Computed values

Compound; Space group; System; Theory; Result
cubic Sr2CrSbO6; -; 121Sb Mössbauer spectrum; DFT-r2SCAN; "δIS (Sb, rel. to InSb) 9.19 mm/s; nuclear quadrupole coupling constant of antimony -0.01 mm/s; principal component of the electric field gradient at the antimony site 0.014 ×10²¹ V/m²; η of the EFG at Sb 0.00"
WNi9Sb2; P4/mmm; 121Sb Mössbauer spectrum; DFT-r2SCAN; "δIS (Sb, rel. to InSb) 3.24 mm/s; nuclear quadrupole coupling constant of antimony -1.46 mm/s; principal component of the electric field gradient at the antimony site 3.32 ×10²¹ V/m²; η of the EFG at Sb 0.00"
Sb(SeH)Se; Pnma; 121Sb Mössbauer spectrum; r2SCAN+rVV10; "δIS (Sb, rel. to InSb) -6.06 mm/s; nuclear quadrupole coupling constant of antimony 9.16 mm/s; principal component of the electric field gradient at the antimony site -20.9 ×10²¹ V/m²; η of the EFG at Sb 0.05"
LiSb(BO3)2; P21/c; 121Sb Mössbauer spectrum; DFT-r2SCAN; "δIS (Sb, rel. to InSb) 8.88 mm/s; nuclear quadrupole coupling constant of antimony 1.10 mm/s; principal component of the electric field gradient at the antimony site -2.51 ×10²¹ V/m²; η of the EFG at Sb 0.96"
RbCuSb2Cl8; P-1; 121Sb Mössbauer spectrum; r2SCAN+rVV10; "δIS (Sb, rel. to InSb) -7.17 mm/s; nuclear quadrupole coupling constant of antimony 8.95 mm/s; principal component of the electric field gradient at the antimony site -20.4 ×10²¹ V/m²; η of the EFG at Sb 0.38"
hafnium palladium indium antimonide Hf2Pd2InSb; I-42d; 121Sb Mössbauer spectrum; DFT-r2SCAN; "δIS (Sb, rel. to InSb) 2.30 mm/s; nuclear quadrupole coupling constant of antimony -1.09 mm/s; principal component of the electric field gradient at the antimony site 2.48 ×10²¹ V/m²; η of the EFG at Sb 0.00"
Rb2SbF5; Cmcm; 121Sb Mössbauer spectrum; DFT-r2SCAN; "δIS (Sb, rel. to InSb) -4.63 mm/s; nuclear quadrupole coupling constant of antimony 13.48 mm/s; principal component of the electric field gradient at the antimony site -30.8 ×10²¹ V/m²; η of the EFG at Sb 0.08"
half-Heusler MnCoSb; F-43m; 121Sb Mössbauer spectrum; DFT-r2SCAN; "δIS (Sb, rel. to InSb) 2.34 mm/s; nuclear quadrupole coupling constant of antimony 0.00 mm/s"
Li2ScSbO; P4/mmm; 121Sb Mössbauer spectrum; DFT-r2SCAN; "δIS (Sb, rel. to InSb) 1.77 mm/s; nuclear quadrupole coupling constant of antimony 3.44 mm/s; principal component of the electric field gradient at the antimony site -7.84 ×10²¹ V/m²; η of the EFG at Sb 0.00"
SbH3SO4F6; P-1; 121Sb Mössbauer spectrum; r2SCAN+rVV10; "δIS (Sb, rel. to InSb) 10.05 mm/s; nuclear quadrupole coupling constant of antimony -0.58 mm/s; principal component of the electric field gradient at the antimony site 1.33 ×10²¹ V/m²; η of the EFG at Sb 0.86"
KTl3Sb2Se6; C2/m; 121Sb Mössbauer spectrum; r2SCAN+rVV10; "δIS (Sb, rel. to InSb) -6.21 mm/s; nuclear quadrupole coupling constant of antimony 5.11 mm/s; principal component of the electric field gradient at the antimony site -11.7 ×10²¹ V/m²; η of the EFG at Sb 0.07"
K3SbSe3S; R3c; 121Sb Mössbauer spectrum; r2SCAN+rVV10; "δIS (Sb, rel. to InSb) 1.93 mm/s; nuclear quadrupole coupling constant of antimony 0.85 mm/s; principal component of the electric field gradient at the antimony site -1.93 ×10²¹ V/m²; η of the EFG at Sb 0.00"
MgAgAs-type ErPtSb; -; 121Sb Mössbauer spectrum; DFT-r2SCAN; "δIS (Sb, rel. to InSb) 1.65 mm/s; nuclear quadrupole coupling constant of antimony 0.00 mm/s"
MoSbOF9; P21/c; 121Sb Mössbauer spectrum; r2SCAN+rVV10; "δIS (Sb, rel. to InSb) 9.67 mm/s; nuclear quadrupole coupling constant of antimony -9.58 mm/s; principal component of the electric field gradient at the antimony site 21.9 ×10²¹ V/m²; η of the EFG at Sb 0.03"
KSb(NO3)F3; Pbca; 121Sb Mössbauer spectrum; DFT-r2SCAN; "δIS (Sb, rel. to InSb) -6.47 mm/s; nuclear quadrupole coupling constant of antimony 15.23 mm/s; principal component of the electric field gradient at the antimony site -34.7 ×10²¹ V/m²; η of the EFG at Sb 0.02"
Zr6MnSb2; P-62m; 121Sb Mössbauer spectrum; DFT-r2SCAN; "δIS (Sb, rel. to InSb) 2.14 mm/s; nuclear quadrupole coupling constant of antimony -0.99 mm/s; principal component of the electric field gradient at the antimony site 2.25 ×10²¹ V/m²; η of the EFG at Sb 0.04"
strontium rhodium antimonide SrRh4Sb12; Im-3; 121Sb Mössbauer spectrum; DFT-r2SCAN; "δIS (Sb, rel. to InSb) -0.83 mm/s; nuclear quadrupole coupling constant of antimony 5.84 mm/s; principal component of the electric field gradient at the antimony site -13.3 ×10²¹ V/m²; η of the EFG at Sb 0.44"
BaPtAuBiSb; P21/m; 121Sb Mössbauer spectrum; r2SCAN+rVV10; "δIS (Sb, rel. to InSb) 0.40 mm/s; nuclear quadrupole coupling constant of antimony 1.38 mm/s; principal component of the electric field gradient at the antimony site -3.15 ×10²¹ V/m²; η of the EFG at Sb 0.02"
Na2TiSb2S6; C2/m; 121Sb Mössbauer spectrum; DFT-r2SCAN; "δIS (Sb, rel. to InSb) -7.82 mm/s; nuclear quadrupole coupling constant of antimony -1.74 mm/s; principal component of the electric field gradient at the antimony site 3.96 ×10²¹ V/m²; η of the EFG at Sb 0.18"
cesium rhodium iridium antimonide CsRhIrSb2; I-4m2; 121Sb Mössbauer spectrum; r2SCAN+rVV10; "δIS (Sb, rel. to InSb) 0.63 mm/s; nuclear quadrupole coupling constant of antimony 4.25 mm/s; principal component of the electric field gradient at the antimony site -9.70 ×10²¹ V/m²; η of the EFG at Sb 0.10"
La4SiSb; C2/c; 121Sb Mössbauer spectrum; DFT-r2SCAN; "δIS (Sb, rel. to InSb) 1.28 mm/s; nuclear quadrupole coupling constant of antimony -2.74 mm/s; principal component of the electric field gradient at the antimony site 6.24 ×10²¹ V/m²; η of the EFG at Sb 0.40"
nickel platinum antimonide Ni9Pt2Sb; P4/mmm; 121Sb Mössbauer spectrum; DFT-r2SCAN; "δIS (Sb, rel. to InSb) 3.22 mm/s; nuclear quadrupole coupling constant of antimony 0.05 mm/s"
Cs3AcSb2Te6; C2/m; 121Sb Mössbauer spectrum; r2SCAN+rVV10; "δIS (Sb, rel. to InSb) -7.29 mm/s; nuclear quadrupole coupling constant of antimony 0.78 mm/s; principal component of the electric field gradient at the antimony site -1.78 ×10²¹ V/m²; η of the EFG at Sb 0.01"
titanium platinum aluminum antimonide Ti2Pt2AlSb; I-42d; 121Sb Mössbauer spectrum; DFT-r2SCAN; "δIS (Sb, rel. to InSb) 2.28 mm/s; nuclear quadrupole coupling constant of antimony -0.42 mm/s; principal component of the electric field gradient at the antimony site 0.95 ×10²¹ V/m²; η of the EFG at Sb 0.00"
Cs3SbF8; P63mc; 121Sb Mössbauer spectrum; DFT-r2SCAN; "δIS (Sb, rel. to InSb) 9.87 mm/s; nuclear quadrupole coupling constant of antimony 0.81 mm/s; principal component of the electric field gradient at the antimony site -1.84 ×10²¹ V/m²; η of the EFG at Sb 0.00"
Mo2SbS2; P21/m; 121Sb Mössbauer spectrum; DFT-r2SCAN; "δIS (Sb, rel. to InSb) -0.01 mm/s; nuclear quadrupole coupling constant of antimony -14.86 mm/s; principal component of the electric field gradient at the antimony site 33.9 ×10²¹ V/m²; η of the EFG at Sb 0.32"
CsMgSbTe3; P21/m; 121Sb Mössbauer spectrum; r2SCAN+rVV10; "δIS (Sb, rel. to InSb) -6.81 mm/s; nuclear quadrupole coupling constant of antimony 3.24 mm/s; principal component of the electric field gradient at the antimony site -7.39 ×10²¹ V/m²; η of the EFG at Sb 0.11"
palladium indium antimonide Pd9In2Sb; P4/mmm; 121Sb Mössbauer spectrum; DFT-r2SCAN; "δIS (Sb, rel. to InSb) 0.31 mm/s; nuclear quadrupole coupling constant of antimony -0.28 mm/s; principal component of the electric field gradient at the antimony site 0.64 ×10²¹ V/m²; η of the EFG at Sb 0.00"
Sc8SbAs3Te4; R-3m; 121Sb Mössbauer spectrum; DFT-r2SCAN; "δIS (Sb, rel. to InSb) 1.54 mm/s; nuclear quadrupole coupling constant of antimony -0.23 mm/s; principal component of the electric field gradient at the antimony site 0.52 ×10²¹ V/m²; η of the EFG at Sb 0.00"
Sr6BiSb2I3; C2/m; 121Sb Mössbauer spectrum; r2SCAN+rVV10; "δIS (Sb, rel. to InSb) 1.53 mm/s; nuclear quadrupole coupling constant of antimony -2.50 mm/s; principal component of the electric field gradient at the antimony site 5.71 ×10²¹ V/m²; η of the EFG at Sb 0.00"
hafnium antimonide HfSb; P63/mmc; 121Sb Mössbauer spectrum; DFT-r2SCAN; "δIS (Sb, rel. to InSb) 1.92 mm/s; nuclear quadrupole coupling constant of antimony -0.85 mm/s; principal component of the electric field gradient at the antimony site 1.95 ×10²¹ V/m²; η of the EFG at Sb 0.00"
SbSiTe3; R-3; 121Sb Mössbauer spectrum; r2SCAN+rVV10; "δIS (Sb, rel. to InSb) -7.09 mm/s; nuclear quadrupole coupling constant of antimony -1.91 mm/s; principal component of the electric field gradient at the antimony site 4.37 ×10²¹ V/m²; η of the EFG at Sb 0.00"